Simulation summary

An In atom (bonded to 6 O; 3.89 Å from the defect) at an O vacancy holding two H (charge 0; as two H on metals; the missing O was bonded to 4 In; nearest metals In at 2.1 Å, In at 2.3 Å, In at 2.4 Å, In at 2.8 Å and Zn at 3.7 Å) in indium zinc oxide (amorphous, 2 In per 1 Zn) was studied in r²SCAN (remark: not checked against measurements; a learned potential made the glass; with the core hole its sign may differ), where its initial-state In 1s core-level shift (CLS) from the mean In binding energy in the defect-free film equals 0.14 eV and its In 1s binding energy shift without final-state effects, relative to the same atom in the absence of the defect equals 0.00 eV.

Within r²SCAN, an In atom (bonded to 5 O; to 6 O without the defect; 3.41 Å from the defect) at interstitial H (charge -1; as a hydroxyl; nearest metals Zn at 2.4 Å, Ga at 2.6 Å, Zn at 2.6 Å, Ga at 2.7 Å and Zn at 2.8 Å) in amorphous InGaZnO_x (In/Ga/Zn molar ratio 1/1/4) (remark: not checked against measurements; a learned potential made the glass; the structure isn't a minimum in HSE06; it may ionize in a larger cell; metals trap two of the electrons, and in HSE06 such forms are almost never as stable as charge +1; includes a lasting rearrangement of the glass; without the cell's charged background, about 0.2 eV higher per unit of positive charge; with the core hole its sign may differ) is found to have an initial-state In 1s core-level shift (CLS) from the mean In binding energy in the defect-free film of 0.25 eV and an In 1s binding energy shift without final-state effects, relative to the same atom in the absence of the defect of -0.11 eV.

Within r²SCAN, an In atom (bonded to 6 O; to 5 O without the defect; 3.58 Å from the defect) at an O vacancy (charge +2; the missing O was bonded to 2 In and 1 Ga; nearest metals Ga at 1.9 Å, In at 2.5 Å, In at 2.8 Å, In at 3.2 Å and In at 3.6 Å) in indium gallium oxide (amorphous, 2 In per 1 Ga) (remark: not checked against measurements; a learned potential made the glass; includes a lasting rearrangement of the glass; without the cell's charged background, about 0.2 eV higher per unit of positive charge; with the core hole its sign may differ) is found to have an initial-state In 1s core-level shift (CLS) from the mean In binding energy in the defect-free film of -0.17 eV and an In 1s binding energy shift without final-state effects, relative to the same atom in the absence of the defect of -0.09 eV.

Within r²SCAN, an In atom (bonded to 6 O; 2.93 Å from the defect) at an O vacancy holding two H (charge 0; as two H on metals; the missing O was bonded to 2 In and 1 Ga; nearest metals In at 1.8 Å, Ga at 2.0 Å, In at 2.9 Å, Zn at 3.1 Å and In at 3.3 Å) in amorphous InGaZnO_x (In/Ga/Zn molar ratio 3/1/1) (remark: not checked against measurements; a learned potential made the glass; includes a lasting rearrangement of the glass; with the core hole its sign may differ) is found to have an initial-state In 1s core-level shift (CLS) from the mean In binding energy in the defect-free film of 0.65 eV and an In 1s binding energy shift without final-state effects, relative to the same atom in the absence of the defect of 0.34 eV.

Within r²SCAN, an In atom (with a share of the trapped electrons; neighbours O at 2.06, 2.15, 2.30 and 2.40 Å; H at 1.75 Å; nearest metal Ga at 3.24 Å; 1.75 Å from the defect) at an O vacancy with one H 2.7 Å away (charge -1; as H on metal; the missing O was bonded to 3 In; the metals nearest to the vacant site are Ga at 1.6 Å, In at 2.1 Å, In at 2.1 Å, In at 2.2 Å and In at 3.9 Å) in amorphous InGaZnO_x (In/Ga/Zn molar ratio 10/1/1) (remark: not checked against measurements; a learned potential made the glass; it may ionize in a larger cell; metals trap two of the electrons, and in HSE06 such forms are almost never as stable as charge +1; without the cell's charged background, about 0.2 eV higher per unit of positive charge; with the core hole its sign may differ) is found to have an initial-state In 1s core-level shift (CLS) from the mean In binding energy in the defect-free film of 0.32 eV and an In 1s binding energy shift without final-state effects, relative to the same atom in the absence of the defect of 0.50 eV.

Within r²SCAN, an In atom (bonded to 6 O; 3.94 Å from the defect) at an O vacancy holding one H (charge +1; as H on metal; the missing O was bonded to 2 Ga; nearest metals Ga at 1.8 Å, Ga at 2.4 Å, Zn at 2.7 Å, Ga at 2.9 Å and Zn at 3.0 Å) in amorphous InGaZnO_x (In/Ga/Zn molar ratio 1/4/1) (remark: not checked against measurements; a learned potential made the glass; without the cell's charged background, about 0.2 eV higher per unit of positive charge; with the core hole its sign may differ) is found to have an initial-state In 1s core-level shift (CLS) from the mean In binding energy in the defect-free film of 0.37 eV and an In 1s binding energy shift without final-state effects, relative to the same atom in the absence of the defect of 0.07 eV.

Within r²SCAN, an In atom (bonded to 4 O; to 5 O without the defect; 2.54 Å from the defect) at an O vacancy (charge 0; the missing O was bonded to 2 In and 2 Zn; nearest metals In at 1.2 Å, Zn at 2.0 Å, In at 2.5 Å, Zn at 2.7 Å and Zn at 3.6 Å) in indium zinc oxide (amorphous, 1 In per 5 Zn) (remark: not checked against measurements; a learned potential made the glass; with the core hole its sign may differ) is found to have an initial-state In 1s core-level shift (CLS) from the mean In binding energy in the defect-free film of 0.46 eV and an In 1s binding energy shift without final-state effects, relative to the same atom in the absence of the defect of 0.26 eV.

Within r²SCAN, an In atom (bonded to 5 O; 2.83 Å from the defect) at interstitial H (charge -1; as a hydroxyl; nearest metals In at 2.5 Å, In at 2.6 Å, In at 2.8 Å, In at 2.9 Å and In at 3.0 Å) in amorphous In2O3 (remark: not checked against measurements; a learned potential made the glass; it may ionize in a larger cell; metals trap two of the electrons, and in HSE06 such forms are almost never as stable as charge +1; includes a lasting rearrangement of the glass; without the cell's charged background, about 0.2 eV higher per unit of positive charge; with the core hole its sign may differ) is found to have an initial-state In 1s core-level shift (CLS) from the mean In binding energy in the defect-free film of 0.17 eV and an In 1s binding energy shift without final-state effects, relative to the same atom in the absence of the defect of 0.57 eV.

Within r²SCAN, an In atom (bonded to 5 O and 1 H; to 6 O without the defect; 2.25 Å from the defect) at an O vacancy holding two H (charge +2; as one H on metal and a hydroxyl; the missing O was bonded to 4 In; nearest metals In at 2.1 Å, In at 2.3 Å, In at 2.3 Å, In at 2.6 Å and Ga at 3.5 Å) in amorphous InGaZnO_x (In/Ga/Zn molar ratio 3/1/2) (remark: not checked against measurements; a learned potential made the glass; without the cell's charged background, about 0.2 eV higher per unit of positive charge; with the core hole its sign may differ) is found to have an initial-state In 1s core-level shift (CLS) from the mean In binding energy in the defect-free film of 0.26 eV and an In 1s binding energy shift without final-state effects, relative to the same atom in the absence of the defect of 0.20 eV.

An In atom (bonded to 6 O; 2.55 Å from the defect) at interstitial H (charge +1; as a hydroxyl; nearest metals Ga at 2.4 Å, Ga at 2.5 Å, In at 2.5 Å, Ga at 2.6 Å and In at 2.8 Å) in indium gallium oxide (amorphous, 1 In per 2 Ga) was studied in r²SCAN (remark: not checked against measurements; a learned potential made the glass; without the cell's charged background, about 0.2 eV higher per unit of positive charge; with the core hole its sign may differ), where its initial-state In 1s core-level shift (CLS) from the mean In binding energy in the defect-free film equals 0.06 eV and its In 1s binding energy shift without final-state effects, relative to the same atom in the absence of the defect equals 0.39 eV.

An In atom (bonded to 6 O; 3.79 Å from the defect) at an O vacancy holding two H (charge 0; as two H on metals; the missing O was bonded to 2 In and 1 Zn; nearest metals Zn at 1.9 Å, In at 2.2 Å, In at 2.4 Å, Zn at 3.2 Å and In at 3.4 Å) in amorphous In-Zn oxide (In:Zn = 5:1) was studied in r²SCAN (remark: not checked against measurements; a learned potential made the glass; the structure isn't a minimum in HSE06; with the core hole its sign may differ), where its initial-state In 1s core-level shift (CLS) from the mean In binding energy in the defect-free film equals -0.12 eV and its In 1s binding energy shift without final-state effects, relative to the same atom in the absence of the defect equals -0.03 eV.

Within r²SCAN, an In atom (bonded to 6 O; 2.70 Å from the defect) at interstitial H (charge +1; as a hydroxyl; nearest metals Ga at 2.3 Å, Zn at 2.5 Å, Ga at 2.7 Å, In at 2.7 Å and Ga at 3.0 Å) in amorphous InGaZnO_x (In/Ga/Zn molar ratio 3/2/1) (remark: not checked against measurements; a learned potential made the glass; without the cell's charged background, about 0.2 eV higher per unit of positive charge; with the core hole its sign may differ) is found to have an initial-state In 1s core-level shift (CLS) from the mean In binding energy in the defect-free film of 0.04 eV and an In 1s binding energy shift without final-state effects, relative to the same atom in the absence of the defect of -0.10 eV.